First-principles data

According to HSE, PbNiTeO6 [P-31c] has a theoretical minimum vertical gap between the valence and conduction bands of 2.63 eV and a theoretical electronic band gap E_g with SOC included of 2.36 eV.
At the r²SCAN level, NiRh4CuIn2 [P4/mmm] shows a V/N of 14.6 Å3/atom.
According to r²SCAN, the Mössbauer hyperfine parameters of 119Sn in YAu2Sn [P6_3/mmc] has a Sn isomer shift relative to CaSnO3 or SnO2 of 1.73 mm/s, a quadrupole splitting ΔE_Q of Sn of 0.39 mm/s, an EFG V_zz (Sn) of -4.73 ×10²¹ V/m² and an asymmetry parameter η of the Sn EFG tensor of 0.00.
According to r²SCAN+rVV10 shifted to the HSE06 gap, Lu2CBr2 [P-3m1] has an ordinary-ray index of refraction at a wavelength of 589 nm of 2.95 and a c-axis refractive index at 589 nm of 2.72.
At the r²SCAN level, LaAgZnGa2 [I-4m2] shows a B_0 of 82 GPa.
According to r²SCAN, Ca2PdZn3Ge4 [P-4m2] has a plasma frequency of 4.76 eV, an rms electron group velocity at E_F of 6.94 ×10⁵ m/s, a ρλ of 16.4 ×10⁻¹⁶ Ω m², a minimum plasma energy ħω_p of 3.74 eV, a maximum plasma frequency of 5.19 eV and a product of resistivity and electron mean free path along the most favourable axis of 14.4 ×10⁻¹⁶ Ω m².
At the r²SCAN+U level, vanadium(III) metaphosphate [P2_12_12_1] shows a net magnetization of 0.15 T.
At the r²SCAN level, Y5Sc4Pt4 [I4/m] shows a net magnetization of 0.041 T and a Fermi-level spin polarization of -7 %.